DFT results

12-cation-layer unsupported (110) slab of anatase TiO₂ (space group I41/amd), unpassivated by r²SCAN+rVV10 (remark: not checked against measurements) -> mean cation–O bond length for 2-coordinate O at the surface 1.85 Å, avg. Bader charge of surface O (CN = 2) -1.08 e, mean cation–O bond length for 3-coordinate O at the surface 1.95 Å, avg. Bader charge of surface O (CN = 3) -1.17 e
unsupported 3-cation-layer (111) slab cleaved from ferroelectric o-Hf₀.₅Zr₀.₅O₂ (Pca21), spontaneous polarization along c, Hf and Zr on alternating atomic planes, 1 × 2 lateral cell, positive face gains and negative face loses 1 O²⁻ per 91 Å² by r²SCAN+rVV10 (remark: not checked against measurements) -> mean cation–O bond length for 2-coordinate O on the positively polarized surface 2.01 Å, mean Bader charge qB of μ_2-O at the surface on the positive side of the polarization -1.26 e, mean cation–O bond length for 3-coordinate O on the positively polarized surface 2.14 Å, mean Bader charge qB of μ_3-O at the surface on the positive side of the polarization -1.33 e, mean cation–O bond length for 4-coordinate O on the positively polarized surface 2.22 Å, mean Bader charge qB of μ_4-O at the surface on the positive side of the polarization -1.34 e
free-standing (011) slab of monoclinic (P21/c) HfO₂ with 8 cation layers, adsorbate-free (1 × 2) surface unit cell by r²SCAN+rVV10 (remark: not checked against measurements) -> mean cation–O bond length for 2-coordinate O at the surface 1.97 Å, avg. Bader charge of surface O (CN = 2) -1.22 e, mean cation–O bond length for 3-coordinate O at the surface 2.11 Å, avg. Bader charge of surface O (CN = 3) -1.32 e
free-standing (-101) slab of monoclinic (P21/c) ZrO₂ with 5 cation layers, unpassivated by r²SCAN+rVV10 (remark: not checked against measurements) -> mean cation–O bond length for 2-coordinate O at the surface 2.01 Å, avg. Bader charge of surface O (CN = 2) -1.30 e, mean cation–O bond length for 3-coordinate O at the surface 2.11 Å, avg. Bader charge of surface O (CN = 3) -1.31 e